compound & symmetry & case & theory & remark & result \\
\hline
ZnCaBaSe$_{3}$ & P1, No. 1 & ordering with P1 symmetry, 61% of pairs unlike & hybrid DFT (HSE06) & doubtful: it includes the strain energy of another functional's geometry & energy relative to the Cmcm order 39.37 meV/atom \\
Sr2Pd3ZnGa4 & P-4m2 & - & DFT (PBEsol) & - & density of states within about 0.2 eV of the Fermi level 0.533 states/eV per atom; shear modulus (Hill average) 19.84 GPa; Young's modulus (Hill average) 55.11 GPa; elastic constant C11 119.9 GPa; elastic constant C12 45.98 GPa; elastic constant C13 77.73 GPa \\
Al$_{2}$PdRhFe$_{2}$Hf$_{2}$ & P-4m2, No. 115 & - & hybrid DFT (HSE06) & doubtful: it includes the strain energy of another functional's geometry & energy of formation -0.56 eV/atom \\
SnZn$_{2}$SiAs$_{4}$ & Ama2, No. 40 & - & DFT (PBEsol) & - & energy of formation -0.10 eV/atom \\
Ga$_{3}$PAs$_{2}$ & I-4m2, No. 119 & - & DFT (PBEsol) & doubtful & mean electronic relative permittivity 13.19; long-wavelength refractive index (mean over directions) 3.632 \\
Cs2SnCl4I2 & I4/mmm & - & MACE-MPA-0 (machine-learned potential) & - & bulk modulus 8 GPa \\
Hg2ZnSb2 & P3m1 & - & DFT (PBEsol) & - & density of states within about 0.2 eV of the Fermi level 0.395 states/eV per atom; shear modulus (Hill average) 11.33 GPa; Young's modulus (Hill average) 31.76 GPa; elastic constant C11 65.77 GPa; elastic constant C12 53.21 GPa; elastic constant C13 41.54 GPa \\
Ni$_{2}$AgAsO$_{6}$ & R3, No. 146 & spins antiparallel between neighbouring (10-11) planes & MS-B86bl & - & net moment 0.20 μB/atom \\